Crystal  Space group  Case  Functional  Remark  Result
an isolated pair of neutral Mn and Ta atoms  -  lowest electronic state found, spin-unrestricted  scalar-relativistic r2SCAN  -  net unpaired electron count at an internuclear distance of 1.4 Å 0.00; net unpaired electron count at an internuclear distance of 1.5 Å 0.00; net unpaired electron count at an internuclear distance of 1.6 Å 0.00
Si(001)-2×1 surface without adsorbates  -  band of the Ge-Si stretch of SiH3 bonded to Ge (mixed with the motion of the slab's own bonds; one mode per cell) at the reacting site after the step SiH4(g) → SiH3* + H* (at neighbouring atoms of two dimers in one row (bare Si and bare Ge)), cell area 2.4 nm²  rev-vdW-DF2  the product may have lower forms  average bond length for the stretching mode 2.387 Å
N at the Mo/TiN coincidence phase boundary, (110) plane of Mo against the Ti-terminated (111) plane of TiN  -  0.98 nm² of interface per solute atom, surface cell ratio 14:13, relative rotation 0.8°, residual TiN strain 0.2% / -2.7%  DFT-PBEsol  the same calculation in r2SCAN missed its lab check; an idealized interface, with no sites tried inside the TiN  Δ(2γ_int) per solute atom in the Rice-Wang model, solute on the TiN fracture surface (negative = embrittling) -0.30 eV
InP  -  Li_In, charge state -2, free-carrier scattering neglected, defect concentration 1 × 10²⁰ cm⁻³  HSE06 (partly with r2SCAN force constants) + T-matrix and Boltzmann transport  the same calculation in r2SCAN missed its lab check on dopants that give free carriers; the defect's scattering is probably a little low; the change in the bonds probably reaches beyond the atoms calculated  relative reduction in κ_ph (300 K) 65 %; excess thermal resistivity at room temperature 26 m K/kW
CdTe  F-43m  -  DFT (r2SCAN)  -  Bader charge of Te (on the site beside 4 Cd) -0.60 e; Bader charge of Cd (on the site beside 4 Te) 0.60 e
AlI(ads) on Al₃Ta(110) with Al termination  -  -  detailed balance with unit sticking on optB88-vdW//rev-vdW-DF2  the same calculation in rev-vdW-DF2 missed its lab check on binding energies; the surface itself rearranges; some starts fell apart, so it may be short-lived  log10 of the desorption rate constant in s⁻¹ at 200 °C -0.2; log10 of the desorption rate constant in s⁻¹ at 300 °C 2.6; log10 of the desorption rate constant in s⁻¹ at 400 °C 4.6
Ge  Fd-3m  recoiling Ge atom, bonded to 4 Ge, 144-atom cell at 0 K, kicked along [-1 0.19 0], 47° from pointing at a bonded neighbour, on a line that passes 1.5 Å from the Ge atom 4.5 Å ahead, one trajectory after a recoil of 20.6 eV  DFT (r2SCAN)  not checked against measurements  excess energy of the relaxed damaged cell over the undamaged cell 6.12 eV
H diffusion along the Σ11 (113)[1-10] symmetric tilt grain boundary in fcc Al  -  -  RPBE  the same calculation in r2SCAN missed its lab check  Q ∥ [11̄0] (incl. any defect formation) 0.17 eV; Q ∥ [332̄] (incl. any defect formation) 0.25 eV; change in diffusion activation energy from bulk to boundary (direction of lowest activation energy) -0.01 eV; Q_gb − Q_v + E_seg (minimum over directions, E_seg < 0 for segregation) -0.18 eV
GeOBr + Br⁻ channel of DEA to gaseous GeOBr₂  -  -  r2SCAN-D4//ωB97X-D3(BJ)  not checked against measurements  0 K thermochemical threshold energy -0.61 eV
amorphous In-Zn oxide (In:Zn = 1:3)  -  O atom (bonded to 2 In and 1 Zn; to 2 In and 2 Zn without the defect; 2.30 Å from the defect) at an O vacancy holding two H (charge +2; as one H on metal and a hydroxyl; the missing O was bonded to 3 In and 1 Zn; nearest metals Zn at 2.1 Å, In at 2.1 Å, In at 2.2 Å, In at 2.7 Å and Zn at 2.8 Å)  LAK on r2SCAN geometries  such values missed their lab check; a learned potential made the glass; the sign means little, as η is near 1  ¹⁷O quadrupolar coupling constant C_Q 2.46 MHz
AlH3(N(CH3)3) adsorbed on Al-terminated θ-CuAl2(001) precovered with 15.7 Al per nm²  -  1.46 nm² cell  r2SCAN+rVV10//rev-vdW-DF2  the same calculation in rev-vdW-DF2 missed its lab check on clean surfaces  adsorption energy E_ads (negative = bound) -1.35 eV; ΔE_ads relative to the clean surface (positive = weaker adsorption) 0.65 eV
tetragonal (P42/nmc) Hf0.5Zr0.5O2 with Ge on 3.12% of the cation sites  -  stress-free, one quasi-random Zr16Hf15GeO64 cell  r2SCAN+rVV10  -  mass density 8.180 g/cm^3; effective polar phonon frequency 196 cm-1
Ta  Im-3m  off-center H on Ta's site  LAK + defect scattering theory  -  residual resistivity increase per at.% of defects, dilute limit 6.84 μΩ cm per at.%
single Mo adatom on Ru(0001) with In in a quarter of its top layer  -  -  DFT-PBEsol  the added element's arrangement is assumed  shortest interatomic distance to Ru at the top of the lowest hopping barrier 2.14 Å; Δz from the clean surface's topmost atom, at the saddle point of the hop with the lowest activation energy 1.14 Å; Bader charge at the saddle point for the most favorable hop 0.38 e; Hirshfeld spin moment (absolute value) of the diffusing adatom at the top of the lowest hopping barrier 0.00 μ_B
Si(CH₂)(CH₃)₃ + H₂O abstraction channel of the gas-phase Si(CH₃)₄ + OH reaction  -  -  ωB97X-D3(BJ)  -  distance between the newly bonded O and H atoms in the second product 0.96 Å; MBO of the newly formed O–H bond in product 2 1.00; Hirshfeld charge at the O center of the second product -0.33 e
Σ17(223) coincidence site lattice boundary between fcc rhodium grains tilted symmetrically about [11̄0]  -  -  DFT (r2SCAN)  -  minimum Rh-Rh distance 2.56 Å
beta-Si₃N₄  -  Fe_Si, charge +1, spin 5/2, about Cs symmetry, nucleus: Si with 4 N at 1.72 to 1.74 Å, 3.03 Å from the atom with the most spin, mean of 4 alike  hybrid DFT (HSE06)  a state with opposed spins is lower; not HSE06's ground state  spin density integrated over the atom's Voronoi cell 0.016 electrons; s-projected spin magnetization within the atom's PAW sphere 0.002 electrons; p-projected spin magnetization within the atom's PAW sphere 0.004 electrons; N_d↑ − N_d↓ in the atom's PAW sphere 0.006 electrons
hydrolysis of the Si–N bond in the silicon nitride cluster model Si(NH₂)₂(OH)-N(SiH₃)₂ by water in aqueous solution  -  associative reaction in pure water with 3 more waters included explicitly  ωB97M-V/C-PCM//B3LYP-D4  this method missed its lab check; probably overstates the barrier, as another protonated group would leave first; ωB97M-V's Si-N barriers are far below those from measured etch rates  Gibbs free energy barrier at 25 °C (largest rise from the reactants or any preceding minimum, including off-path minima) 65.9 kJ/mol; decadic logarithm of the Eyring–Polanyi rate per bond in s⁻¹ at 25 °C in neat water 1.3
amorphous MoO3 with 4.1 OH per nm² (a model of molybdenum's native oxide), carrying the product of Mo(CO)6 → Mo(CO)5* + CO  -  reaction Mo(CO)5* + H2 → Mo(CO)5(H2) (which leaves the surface), 1.46 nm² supercell  rev-vdW-DF2//r2SCAN+rVV10  not checked against measurements; one patch of a glass that a learned potential made; the precursor's own reaction is doubtful  reaction energy from the separated reactants to the separated products 0.72 eV
amorphous In-Ga oxide (In:Ga = 1:1)  -  Ga atom (bonded to 5 O at 1.86 to 2.22 Å), defect-free, quenched sample 4  r2SCAN with semicore states  such values missed their lab check; a learned potential made the glass  nuclear quadrupole coupling constant C_Q of ⁷¹Ga -21.1 MHz
polar orthorhombic (Pca21) ZrO2 with Y on 12.5% of the cation sites and compensating vacancies on 3.12% of the O sites  -  (111) film at +2% biaxial strain, one quasi-random Zr28Y4O62 cell, single domain, axis 1 the long one and 3 along the polarization as counted from fluorite  r2SCAN+rVV10  the polar phase is strongly distorted; a more distorted form of the stress-free polar phase is lower  C33 at fixed internal atomic coordinates 402 GPa
the gas-phase ion-pair formation e⁻ + ZnCl2(C2H4) → ZnCl2⁻ + C2H4⁺ + e⁻  -  -  B2GP-PLYP-D3(BJ)//ωB97X-D3(BJ)  not checked against measurements  0 K thermochemical threshold energy 9.53 eV
reaction Co(iPr-amd)2* → Co(CH3CH(CH3)NC(CH2)NCH(CH3)CH3)(iPr-amd)* + H* on Si-terminated CoSi2(111) precovered with 5.4 Cl per nm²  -  1.49 nm² cell, iPr-amd: N,N'-diisopropylacetamidinate  harmonic transition-state theory on RPBE//rev-vdW-DF2  includes a transfer of charge that depends on the cell, and is probably overstated; may be too fast, as any rise to the separated fragments isn't counted; may be bound too weakly, as this method favours another spin  log10 of the forward rate coefficient in s⁻¹ at 200 °C -8.5; log10 of the forward rate coefficient in s⁻¹ at 300 °C -4.9; log10 of the forward rate coefficient in s⁻¹ at 400 °C -2.4
amorphous multicomponent oxide with In, Ga and Zn cations in a mole ratio of 1:3:6  -  O atom (neighbours Zn at 1.91 Å (which has 4 O), Zn at 1.92 Å (4 O), Zn at 2.02 Å (4 O), Zn at 2.16 Å (4 O); 2.51 Å from the defect) at an O vacancy holding two H (charge 0; as two H on metals; the missing O was bonded to 1 Ga and 3 Zn; nearest metals Ga at 1.9 Å, Zn at 2.0 Å, Zn at 2.0 Å, Zn at 2.3 Å and Ga at 3.4 Å)  LAK ΔSCF on r2SCAN geometries  not checked against measurements; a learned potential made the glass  O 1s core-level shift (CLS) from the mean O binding energy in the pristine film -0.62 eV